crystal	space group	case	theory	result
Fe3As	Pm-3n, cubic	-	r²SCAN	heat of formation -0.03 eV per atom
SrBaSb	I4/mmm, tetragonal	-	PET-OMat-S (machine-learned potential)	heat of formation -0.81 eV per atom
Zr5Ru4In	P4/mmm	+2.4% uniaxial strain along [100]	GGA-PBEsol	strain energy Es 7.499 meV/atom; uniaxial stress (+ tensile, − compressive) 5.314 GPa
zinc metasilicate (ZnSiO3)	Ibam, orthorhombic	ε = +2% along [001], all other strain components zero	GGA-PBEsol	strain energy Es 5.289 meV/atom; uniaxial stress (+ tensile, − compressive) 5.990 GPa